crystal & space group & case & method & Voronoi atomic spin population ρ [electrons] \\
\hline
monoclinic HfO2 & P21/c & tin incorporated on the hafnium sublattice complexed with tungsten incorporated on the hafnium sublattice, charge -2, spin 1, about C1 symmetry, nucleus: W with 7 O at 1.97 to 2.21 Å, part of the defect and with the most spin & r2SCAN on HSE06 geometries & 1.443 \\